First-principles data

1. Hg5Zn3S7Se [P3m1, No. 156]: PET-OMat-S (machine-learned potential) polycrystalline shear modulus in the Voigt-Reuss-Hill approximation 19.28 GPa, Young's modulus (Voigt–Reuss–Hill average) 51.54 GPa, elastic constant C11 72.81 GPa, elastic constant C12 38.54 GPa, elastic constant C13 38.15 GPa, elastic constant C33 102.0 GPa
2. HgZn3S3Te [Cm, No. 8]: MACE-MPA-0 (machine-learned potential) polycrystalline shear modulus in the Voigt-Reuss-Hill approximation 19.08 GPa, Young's modulus (Voigt–Reuss–Hill average) 50.63 GPa